Calculated properties

[r2SCAN] Ru diffusion along the coincidence interface of Rh(111) with Si-terminated 3C-SiC(111), matched at 4:3 surface cells, rotated by 30°, SiC strained by 0.7% and 0.7% (remark: this method missed its lab check; an idealized interface): energy of the substitutional Ru above the most stable state of Ru there = 0.00 eV, energy of the pair of substitutional Ru and a vacancy on Rh sites above the most stable state of Ru there = 1.45 eV